α-cristobalite SiO2(101) with 2.4 OSiMe3 and 2.4 OH per nm², C atom (in a molecule with no bond to the surface; bonded to 3 H and C; 2.2 Å above the adsorbate-free surface's top heavy atom) of intact adsorbed Hf(MeCp)2Me(OMe), coverage 0.61 per nm² / r2SCAN+rVV10 (remark: one of several forms of this termination) / C–H bond length: 1.09 Å / C-C bond distance: 1.49 Å
hydroxylated monoclinic HfO2(-111) slab carrying 2.3 terminal OH groups, 2.3 bridging OH groups and 2.3 H2O molecules per square nanometer of surface, C atom (in C9H21O3Ti; bonded to 3 H and C; one of 6 alike) of the adsorbed product of the step O-H* + Ti(OiPr)4 → O-Ti(OiPr)3* + iPrOH, 0.76 nm⁻² coverage / r2SCAN+rVV10 (remark: the product may have lower forms) / C–H bond length: 1.09 Å / C-C bond distance: 1.52 Å / z − z(top heavy atom of the adsorbate-free surface): 3.2 Å
hydroxylated (0001) surface of α-Al2O3 with OH coverages of 5.1 nm⁻² (terminal) and 5.1 nm⁻² (bridging), C atom (bonded to H and 2 C; one of 3 alike) of intact adsorbed pyridine, 0.73 nm⁻² coverage / r2SCAN+rVV10 (remark: a bond of the surface opens) / C–H bond length: 1.08 Å / minimum bond distance r_min(C–C): 1.38 Å / max. C-C bond distance: 1.39 Å / z − z(top heavy atom of the adsorbate-free surface): 1.9 Å
clean β-Si3N4(0001) slab, C atom (bonded to 3 H and Si; C-Si 1.86 Å) of intact adsorbed SiMe3(NHSiMe3), 0.67 nm⁻² coverage / r2SCAN+rVV10 (remark: the surface is metastable, as it has a lower form; at best metastable, as a reacted form is lower) / C–H bond length: 1.09 Å / z − z(top heavy atom of the adsorbate-free surface): 2.0 Å
bare Ge(100) in the p(2×2) buckled-dimer reconstruction, C atom (in C4H12NSi; bonded to 2 H, N and C; one of 2 alike) of the adsorbed product of the step SiH2(NEt2)2 → SiH2(NEt2)* + NEt2*, 0.78 nm⁻² coverage / r2SCAN+rVV10 (remark: the product may have lower forms) / C–H bond length: 1.10 Å / C–N bond length: 1.46 Å / C-C bond distance: 1.52 Å / z − z(top heavy atom of the adsorbate-free surface): 2.9 Å
bare Si(100) in the p(2×2) buckled-dimer reconstruction, C atom (bonded to H and 2 C, and to Si of the surface; one of 2 alike) of intact adsorbed phenol, 0.85 nm⁻² coverage / r2SCAN+rVV10 / C–H bond length: 1.09 Å / C-C bond distance: 1.50 Å / C(adsorbate)-Si(surface) bond distance: 1.96 Å / z − z(top heavy atom of the adsorbate-free surface): 1.7 Å